Computed values

the gas-phase reaction Sr(allyl)2 → Sr(allyl) + allyl was studied in a collision-limit estimate on CCSD(T)//PBE0-D3(BJ) (remark: not checked against measurements; the program warned about an electronic state), where its log10 of an upper bound on the high-pressure rate constant in s⁻¹ (400 °C) equals 0.8.

Within binary-encounter-Bethe (BEB) theory on G0W0 levels//ωB97X-D3(BJ), gaseous BHFCl (name: chlorofluoroborane) (remark: this method missed its lab check) is found to have a peak total electron-impact ionization cross section of 6.21 Å².

wurtzite-structure ZnS with 8.33% of its cation sites occupied by Mg (zero external stress, single Zn44Mg4S48 SQS cell, concerted ferroelectric switching via layered hexagonal geometry) was studied in r2SCAN+rVV10 (remark: not checked against measurements), where its switching barrier equals 323.6 meV per formula unit and its energy of the reversed state relative to the start, with the dopants left in place equals 0.0 meV per formula unit.

Within r²SCAN, a Zn atom (bonded to 3 O; to 4 O without the defect; 2.49 Å from the defect) at an O vacancy (charge 0; the missing O was bonded to 3 In and 1 Zn; nearest metals In at 1.9 Å, In at 2.2 Å, Zn at 2.5 Å, In at 2.6 Å and Ga at 3.2 Å) in amorphous phase of In-Ga-Zn-O with 4:1:1 cation stoichiometry (remark: such values missed their lab check; a learned potential made the glass) is found to have a quadrupole coupling C_Q of ⁶⁷Zn of 53.9 MHz and a field-gradient asymmetry η of 0.28.

Within r2SCAN+rVV10, Li/Y co-doped zinc-blende ZnO (16.7% Li and 16.7% Y, as fractions of cation sites) (stress-free, Zn32Li8Y8O48 SQS supercell, one configuration) (remark: not checked against measurements) is found to have an energy relative to the wurtzite phase of 40.1 meV per formula unit.

Within HSE06 + one-dimensional multiphonon theory, Bi on Ge's site next to C on Ge's site in diamond-cubic Ge [Fd-3m] (net spin 0 μB at charge +1 and 1 μB at charge 0) (remark: from an extrapolated curve; near or past the s-wave limit, so it only shows fast capture; such values missed their lab check badly, and real capture can be far faster) is found to have a direct multiphonon capture cross-section at 300 K (electron capture at charge +1) of 9.9e-14 cm², a direct multiphonon capture cross-section at 150 K (electron capture at charge +1) of 7.1e-14 cm², a direct multiphonon capture cross-section at 450 K (electron capture at charge +1) of 1.1e-13 cm², a direct multiphonon capture coefficient at 300 K (electron capture at charge +1) of 2.5e-06 cm³/s and an activation energy of the capture cross-section near 300 K (electron capture at charge +1) of 0.01 eV.

An O atom (bonded to 1 In and 2 Ga at 1.86 to 2.10 Å) in amorphous phase of In-Ga-Zn-O with 2:3:1 cation stoichiometry (quenched structure 3, no defects) was studied in LAK on r2SCAN geometries (remark: such values missed their lab check; a learned potential made the glass), where its quadrupole coupling C_Q of ¹⁷O equals 3.77 MHz.

Within LAK on r2SCAN geometries, an In atom (bonded to 6 O at 2.08 to 2.41 Å) (the higher in coupling of 2 such) in non-crystalline In-Zn oxide of metal composition In:Zn = 2:1 (quenched structure 7, no defects) (remark: such values missed their lab check, which had only other elements; a learned potential made the glass) is found to have a quadrupole coupling C_Q of ¹¹⁵In of -219 MHz.

Re on Ti's site in rutile TiO2 [P42/mnm] (net spin 0 μB at charge +3 and 1 μB at charge +2) was studied in HSE (remark: depends on the cell's size), where its transition level above valence band (+3/+2) equals 1.90 eV and its transition level below conduction band (+3/+2) equals 1.52 eV.

Within r2SCAN with HSE06 band edges, a Pt atom occupying a Nb lattice site (Pt_Nb) in B-Nb2O5 (remark: spin-orbit coupling matters here, and is left out; less sure for a partly filled d or f shell; a charge may not be stable; a lower state may be missing; the host's gap is unsure) is found to have a transition level above valence band (-2/-3) of 3.85 eV and a transition level below conduction band (-2/-3) of 0.21 eV.

Within HSE06 ΔSCF on r2SCAN+rVV10 geometries, a surface O atom (bonded to 3 Hf, and to Hf of the adsorbate; 1.3 Å below the adsorbate-free surface's top heavy atom) beside the adsorbed product of the step O-Hf(NMe2)3* + O → O-Hf(NMe2)2(NMeCH2)* + OH (earlier: Hf(NMe2)4 binds at O-H and loses NMe2 as HNMe2) on hydroxylated (-111) surface of monoclinic HfO2 with 2.3 terminal and 2.3 bridging OH groups per nm² (coverage = 0.76/nm2) (remark: its lab check passed, but had no case like this; the product may have lower forms) is found to have a core-level O 1s binding energy (from the vacuum level of the adsorbate-free surface, calibrated to one measured line) of 535.12 eV and a core-level O 1s binding-energy shift (relative to the substrate's own line) of -0.07 eV.

Within PBEsol on HSE06 geometries, Ca on Y's site next to N on O's site in cubic Y2O3 [Ia-3] (charge +1, spin 1/2, on the Y site with 6 O at a mean 2.28 Å, about C1 symmetry, nucleus: Y with 5 O at 2.21 to 2.33 Å and 1 N at 2.61 Å, 2.61 Å from the atom with the most spin) (remark: the isotropic part lacks core polarization) is found to have an isotropic ⁸⁹Y hyperfine coupling a of -8.94 MHz and an axial ⁸⁹Y hyperfine coupling b (A∥ = a + 2b) of -2.34 MHz.